Simulation summary

| crystal | symmetry | system | theory | remark | result | experiment |
|---|---|---|---|---|---|---|
| Pt5Ag7 | No. 164 | - | r²SCAN+D4 | - | intermediate principal plasma energy normalized to the largest 1; α_sol (flat surface) 29 % | - |
| LiMg6 | No. 176 | (11-20) face | r2SCAN | - | specific surface energy 0.7 J/m^2 | - |
| YAgPb | No. 189 | (20-21) face | r2SCAN | - | specific surface energy 1.0 J/m^2 | - |
| Sr7Bi3O2 | No. 139 | (101) face | r²SCAN+rVV10 | - | E_vac − E_F 2.8 eV | - |
| cubic ZnSe | - | - | evGW0 from r²SCAN | - | evGW0 direct band gap 2.93 eV | band gap 2.7 eV (bulk) |
| LaBiO3 | No. 161 | - | HSE06 | - | volume per atom 18 A^3/atom | - |
| CaGe(PO4)2 | C2/c | - | HSE06 | - | calculated E_gap 6.4 eV | - |
| Ag2InAlSe2S2 | No. 5 | - | r2SCAN | - | modulus of rigidity 15 GPa; tensile modulus 42 GPa | - |
| Er6Ga2Al | Pnma | - | r²SCAN+rVV10 | 4f levels left out | calculated E_gap 0.0 eV | - |
| SrTiN2 | P4/nmm | - | full matrix elements in PBEsol, on HSE06's bands | - | electron mobility calculated with full electron–phonon matrix elements 190 cm2/V·s; μ_p (full-matrix-element calculation) 63 cm2/V·s | - |
| RbLiMnTe2 | No. 119 | - | r²SCAN+rVV10 | - | magnetic moment 0.0 μ_B/atom | - |
| Fe5O(PO4)3 | P21/m | - | r²SCAN+U | - | volume per atom 12 A^3/atom | - |